HSE06 run on Ge, substitutional As impurity adjacent to a substitutional N impurity, in its lowest form at each charge finished: lowest principal value of the elastic dipole (positive if it expands the crystal) (charge 0) = -16.1 eV, middle principal value of the elastic dipole (positive if it expands the crystal) (charge 0) = -16.1 eV, highest principal value of the elastic dipole (positive if it expands the crystal) (charge 0) = 5.5 eV